Computed values

crystal	system	functional	remark	result
amorphous Al2O3 surface with an OH density of 7.2 nm⁻²	reaction Mo(C6H6)2 → Mo(C6H6)* + C6H6 at a full inhibitor layer of acetylacetone (enol) (bound by Hacac + OH* → C5H7O2* + H2O; 3.6 per nm²), less one molecule per cell,, 1.11 nm² supercell	r²SCAN+rVV10	not checked against measurements; a lower path may exist; from a constrained structure, not a true saddle; one patch of a glass that a learned potential made; the constraint may raise the top; the slab has a lower form; the true top may be higher	barrier height measured from the adsorbed state 2.36 eV
Si(111) with one H bonded to every outermost Si atom	etch step (*Si)SiH(OH)2 + HF(g) + H2O(g) → *SiH + H2O(g) + SiHF(OH)2(g) (HF breaking the last Si-Si back bond, with H2O as the proton's relay), 1.15 nm² surface cell	r²SCAN+rVV10	this method missed its lab check on barriers; a lower path may exist	barrier height measured from the adsorbed state 1.73 eV; relative energy of the transition state, with the separated reactants as zero 0.60 eV; transition-state energy relative to the adsorbed products 2.54 eV
(101) surface of α-cristobalite SiO2 with a single-silanol density of 4.9 nm⁻²	etch step (*O)2SiF2 + HCOOH(g) → (*O)SiF2(OCHO) + *OH (HCOOH breaking the Si-O back bond; once the site has reacted with 1 HF), 1.63 nm² surface cell	HSE06-D3(BJ)//r²SCAN+rVV10 with a CCSD(T) cluster correction	r2SCAN+rVV10 missed its lab check on barriers; a higher saddle may lie on the way	barrier height ΔE‡ above the adsorbed pre-reaction complex 0.88 eV; transition-state energy minus the sum of the isolated reactant energies 0.24 eV; backward barrier 0.10 eV; overall reaction barrier, taken as the greatest climb from any state to one after it 1.01 eV
OSG network (SiCOH) of composition Si27C18O45H54 with 1.5 silicon atoms per CH3 group	reaction Si-CH3 + CH3OH → Si-OCH3 + CH4 of one molecule with one Si-CH3 bond, for the bond that gave the lowest TS in the search	r²SCAN on r²SCAN+rVV10 geometries	barely checked against measurements; the glass is a bond-switching model; probably about 0.2 eV too low, to judge by coupled cluster on molecules	barrier to reaction from the molecule's energetically most favourable state beside the bond 2.00 eV
amorphous Ta2O5 surface with an OH density of 4.7 nm⁻²	reaction O-H* + TiCl4 → O-TiCl3* + HCl (first ligand exchange), 1.27 nm² surface cell	r²SCAN+rVV10	this method missed its lab check on barriers; a lower path may exist; one patch of a glass that a learned potential made	ΔE‡ (from the adsorbed state) 0.63 eV; ΔE‡ measured from the infinitely separated reactants -0.60 eV; energy barrier of the reverse surface reaction, from adsorbed products 0.50 eV; overall kinetic barrier for reaction and desorption (largest cumulative climb between any state and a later one) 0.63 eV
4H-SiC(0001):H	reaction Al(CH3)3(g) + H* → Al(CH3)2* + CH4(g) (exchange with a surface group; the two bonds swap partners) at a surface Si atom, 0.98 nm² surface cell	HSE06-D3(BJ)//r²SCAN+rVV10	not checked against measurements	ΔE‡ (from the adsorbed state) 1.59 eV; ΔE‡ measured from the infinitely separated reactants 1.06 eV; energy barrier of the reverse surface reaction, from adsorbed products 1.72 eV; overall kinetic barrier for reaction and desorption (largest cumulative climb between any state and a later one) 1.59 eV
chlorine-terminated germanium (111) with one Ge-Cl bond per top-layer atom	etch step (*Ge)3GeCl + H2O(g) → (*Ge)2GeCl(OH) + *GeH (H2O breaking the Ge-Ge back bond), 1.25 nm² surface cell	r²SCAN+rVV10	this method missed its lab check on barriers	barrier height ΔE‡ above the adsorbed pre-reaction complex 2.21 eV; transition-state energy minus the sum of the isolated reactant energies 2.06 eV; backward barrier 1.03 eV; overall reaction barrier, taken as the greatest climb from any state to one after it 2.21 eV
amorphous MoO3 slab with a surface OH density of 4.1 per nm², modeling the native oxide on molybdenum	reaction O-H* + HfCp2Cl2 → O-Hf(C5H5)Cl2* + CpH (HfCp2Cl2 = dichlorobis(cyclopentadienyl)hafnium), 1.46 nm² supercell	r²SCAN+rVV10	this method missed its lab check on barriers; from a constrained structure, not a true saddle; one patch of a glass that a learned potential made	barrier height measured from the adsorbed state 1.12 eV; transition-state level, with the zero of energy at the separated reactants 0.09 eV
bare W(110)	reaction Si(OH)(OtBu)3 → Si(OtBu)3* + OH* (Si(OH)(OtBu)3 = tris(tert-butoxy)(hydroxy)silane), 1.13 nm² cell	rev-vdW-DF2//r²SCAN+rVV10	r2SCAN+rVV10 missed its lab check on barriers; crowded by its periodic images; the adsorbed molecule has a nearly broken bond; the saddle may be that of another motion	barrier height measured from the adsorbed state 0.06 eV
bare Ru(0001) surface	reaction C4H7O* + H2 → butanal + H* at a full inhibitor layer of butanal (bound by butanal → C4H7O* + ½ H2; 3.8 per nm²), 1.57 nm² supercell	optB88-vdW//r²SCAN+rVV10	r2SCAN+rVV10 missed its lab check on layers' densities and losses; includes a rearrangement of the surface; the adsorbed molecule has a nearly broken bond	barrier height measured from the adsorbed state 0.06 eV
hydroxylated rutile SnO2(110) at terminal and bridging OH coverages of 4.7 and 4.7 per nm²	reaction O-H* + O-GaMe2* → (O)2GaMe* + CH4 (later ligand exchange; following O-H* + GaMe3 → O-GaMe2* + CH4; the grafted Ga is bonded to one O and one OH of the surface), 1.29 nm² surface cell	rev-vdW-DF2//r²SCAN+rVV10	r2SCAN+rVV10 missed its lab check on barriers; other bonds change too; sensitive to the slab's thickness	ΔE‡ 1.22 eV; energy barrier of the reverse surface reaction, from adsorbed products 0.62 eV
bare anatase TiO2(001)	etch step CHF3(g) → CF2 (near the surface, with no covalent bond to it) + F (on 1 Ti) + H (on 1 O) (CHF3 breaking its C-F bond), 1.28 nm² cell	ωB97M-V//r²SCAN+rVV10	not checked against measurements; a higher saddle may lie on the way; the saddle covers only a later part of the step	barrier height measured from the adsorbed state 0.80 eV; relative energy of the transition state, with the separated reactants as zero 0.18 eV; overall activation barrier (maximum energy increase from any state to a subsequent one) 0.80 eV